DFT results

r²SCAN+rVV10 predicts that a polar tetragonal (P4mm) BaTiO3(001) slab between the (001) faces of two short-circuited platinum electrodes (abrupt interfaces, fcc Pt metal strained to match a single-domain, TiO2-terminated film of 17 cation planes, biaxial film strain -3%) (remark: this method missed its lab check; a band edge is near the Fermi level in r2SCAN+rVV10, so carriers may spill into the film; includes any change in the interface's bonding) has a ferroelectric modulation of the electron barrier height (polarisation away from minus towards the electrode) of 0.62 eV, a Δφ_Bn on switching P from pointing toward the electrode to pointing away from it, scaled to the thick-film limit of 0.68 eV and a screening length λ_eff of 0.058 Å.